Simulation summary

* gas-phase dissociative electron attachment e⁻ + TiCl4(NCMe) → TiCl3(NCMe)⁻ (rearranged) + Cl, NCMe: acetonitrile: B2GP-PLYP-D3(BJ)//ωB97X-D3(BJ) (remark: not checked against measurements) thermochemical threshold energy at 0 K 0.88 eV
* gas-phase dissociative ionization e⁻ + MgCp(vinyl) → Mg(vinyl)⁺ + Cp + 2 e⁻: CCSD(T)//ωB97X-D3(BJ) (remark: not checked against measurements) thermochemical threshold energy at 0 K 10.42 eV
* gas-phase ion-pair dissociation e⁻ + NbI5 → NbI4⁺ + I⁻ + e⁻: CCSD(T)//ωB97X-D3(BJ) (remark: not checked against measurements) thermochemical threshold energy at 0 K 5.39 eV
* gas-phase dissociative electron attachment e⁻ + V(NtBu)H3 → VH3 + NtBu⁻: PBE0-D3(BJ)//ωB97X-D3(BJ) (remark: not checked against measurements; the double hybrid and the other functionals disagree) thermochemical threshold energy at 0 K 3.75 eV
* the gas-phase ion-pair formation e⁻ + LaCl2(OSiMe3) → LaCl2⁺ + OSiMe3⁻ + e⁻: B2GP-PLYP-D3(BJ)//ωB97X-D3(BJ) (remark: not checked against measurements) thermochemical threshold energy at 0 K 8.78 eV
* the gas-phase dissociative electron attachment e⁻ + WCl4Br → WCl3Br⁻ + Cl: CCSD(T)//ωB97X-D3(BJ) (remark: not checked against measurements; a large triples correction) thermochemical threshold energy at 0 K 0.42 eV
* gas-phase ion-pair formation e⁻ + InBr3(NHMe2) → InBr3⁻ + HNMe2⁺ + e⁻: CCSD(T)//ωB97X-D3(BJ) (remark: not checked against measurements) thermochemical threshold energy at 0 K 7.36 eV
* gas-phase ion-pair formation e⁻ + BH(iPr)2 → BH(iPr)⁺ (rearranged) + iPr⁻ + e⁻: r2SCAN-D4//ωB97X-D3(BJ) (remark: not checked against measurements) thermochemical threshold energy at 0 K 10.83 eV
* gas-phase dissociative ionization e⁻ + CoCp(CO)(SMe2) → Co(CO)(SMe2) + Cp⁺ + 2 e⁻: ωB97M-V//ωB97X-D3(BJ) (remark: not checked against measurements; the double hybrid and the other functionals disagree; a ground state's spin is unsure) thermochemical threshold energy at 0 K 11.37 eV
* the gas-phase ion-pair formation e⁻ + CrO2H(NMe2) → CrO2H⁻ + NMe2⁺ (rearranged) + e⁻: r2SCAN-D4//ωB97X-D3(BJ) (remark: not checked against measurements; the double hybrid and the other functionals disagree) thermochemical threshold energy at 0 K 6.65 eV
* gas-phase ion-pair formation e⁻ + Pt(CO)3(SMe2) → Pt(CO)3⁻ + Me2S⁺ + e⁻: r2SCAN-D4//ωB97X-D3(BJ) (remark: not checked against measurements) thermochemical threshold energy at 0 K 7.35 eV
* the gas-phase ion-pair formation e⁻ + CoCp(CO)(SMe2) → CoCp(CO)⁻ + Me2S⁺ + e⁻: B2GP-PLYP-D3(BJ)//ωB97X-D3(BJ) (remark: not checked against measurements; the double hybrid and the other functionals disagree; a ground state's spin is unsure) thermochemical threshold energy at 0 K 9.82 eV
* the gas-phase dissociative electron attachment e⁻ + SbMe2(OSiMe3) → SbMe(OSiMe3)⁻ + CH3: PBE0-D3(BJ)//ωB97X-D3(BJ) (remark: not checked against measurements) thermochemical threshold energy at 0 K 1.42 eV
* the gas-phase dissociative electron attachment e⁻ + SeCl(OtBu) → Se(OtBu)⁻ + Cl: ωB97M-V//ωB97X-D3(BJ) (remark: not checked against measurements) thermochemical threshold energy at 0 K 0.86 eV
* gas-phase dissociative ionization e⁻ + CoCp(CO)(NMe3) → CoCp(CO)⁺ + NMe3 + 2 e⁻: r2SCAN-D4//ωB97X-D3(BJ) (remark: not checked against measurements; a ground state's spin is unsure) thermochemical threshold energy at 0 K 8.22 eV
* gas-phase dissociative ionization e⁻ + Ni(Me-amd)2 → Ni(Me-amd)⁺ + Me-amd + 2 e⁻, Me-amd: N,N'-dimethylacetamidinato: ωB97M-V//ωB97X-D3(BJ) (remark: not checked against measurements) thermochemical threshold energy at 0 K 10.00 eV
* the gas-phase ion-pair formation e⁻ + CoCp(NCMe) → Co(NCMe)⁺ + Cp⁻ + e⁻, NCMe: acetonitrile: r2SCAN-D4//ωB97X-D3(BJ) (remark: not checked against measurements; a ground state's spin is unsure) thermochemical threshold energy at 0 K 8.18 eV
* gas-phase dissociative electron attachment e⁻ + La(OMe)3 → La(OMe)2⁻ + OCH3: CCSD(T)//ωB97X-D3(BJ) (remark: not checked against measurements) thermochemical threshold energy at 0 K 3.86 eV
* gas-phase dissociative ionization e⁻ + LaCl3(PMe3) → LaCl3⁺ + PMe3 + 2 e⁻: PBE0-D3(BJ)//ωB97X-D3(BJ) (remark: not checked against measurements) thermochemical threshold energy at 0 K 11.28 eV
* the gas-phase dissociative electron attachment e⁻ + Co(CO)(NO)(CNMe) → Co(CO)(CNMe) + NO⁻, CNMe: methyl isocyanide: CCSD(T)//ωB97X-D3(BJ) (remark: not checked against measurements; some of this molecule's thresholds have a large triples correction) thermochemical threshold energy at 0 K 1.69 eV
* gas-phase dissociative ionization e⁻ + Mg(NMe2)2 → Mg(NMe2) + NMe2⁺ (rearranged) + 2 e⁻: CCSD(T)//ωB97X-D3(BJ) (remark: not checked against measurements) thermochemical threshold energy at 0 K 8.69 eV
* gas-phase dissociative electron attachment e⁻ + ZnMe(iBu) → Zn(iBu)⁻ + CH3: CCSD(T)//ωB97X-D3(BJ) (remark: not checked against measurements) thermochemical threshold energy at 0 K 2.34 eV
* gas-phase dissociative electron attachment e⁻ + ZrF4(NCMe) → ZrF3(NCMe)⁻ + F, NCMe: acetonitrile: CCSD(T)//ωB97X-D3(BJ) (remark: not checked against measurements) thermochemical threshold energy at 0 K 4.23 eV
* the gas-phase dissociative ionization e⁻ + Y(NHMe)3 → Y(NHMe)2⁺ + NHMe + 2 e⁻: r2SCAN-D4//ωB97X-D3(BJ) (remark: not checked against measurements) thermochemical threshold energy at 0 K 8.77 eV
* the gas-phase dissociative electron attachment e⁻ + AlMe3(AsH3) → AlMe2(AsH3)⁻ (as loosely held pieces) + CH3: CCSD(T)//ωB97X-D3(BJ) (remark: not checked against measurements) thermochemical threshold energy at 0 K 2.73 eV
* polar dissociation of an isolated Sc(OAc)3 molecule to Sc(OAc)2⁺ and OAc⁻ by electron impact: ωB97M-V//ωB97X-D3(BJ) (remark: not checked against measurements) thermochemical threshold energy at 0 K 8.17 eV
* gas-phase dissociative ionization e⁻ + NbF4(NHtBu) → NbF4 + NHtBu⁺ (rearranged) + 2 e⁻: ωB97M-V//ωB97X-D3(BJ) (remark: not checked against measurements) thermochemical threshold energy at 0 K 8.18 eV
* gas-phase dissociative ionization e⁻ + GaCl2(iPr-amd) → GaCl2⁺ + iPr-amd + 2 e⁻, iPr-amd: N,N'-diisopropylacetamidinato: r2SCAN-D4//ωB97X-D3(BJ) (remark: not checked against measurements) thermochemical threshold energy at 0 K 12.33 eV
* the gas-phase dissociative ionization e⁻ + Cr(CO)4(PH3) → Cr(CO)4 + PH3⁺ + 2 e⁻: r2SCAN-D4//ωB97X-D3(BJ) (remark: not checked against measurements) thermochemical threshold energy at 0 K 11.12 eV
* gas-phase dissociative ionization e⁻ + TaEtCl3 → TaEtCl2⁺ (rearranged) + Cl + 2 e⁻: CCSD(T)//ωB97X-D3(BJ) (remark: not checked against measurements) thermochemical threshold energy at 0 K 11.30 eV
* the gas-phase dissociative ionization e⁻ + Te(OH)(OtBu) → Te(OH)⁺ + OtBu + 2 e⁻: PBE0-D3(BJ)//ωB97X-D3(BJ) (remark: not checked against measurements) thermochemical threshold energy at 0 K 10.92 eV
* gas-phase dissociative electron attachment e⁻ + Cu(thd)2 → Cu(thd)⁻ + thd, thd: 2,2,6,6-tetramethyl-3,5-heptanedionato: r2SCAN-D4//ωB97X-D3(BJ) (remark: not checked against measurements) thermochemical threshold energy at 0 K 3.01 eV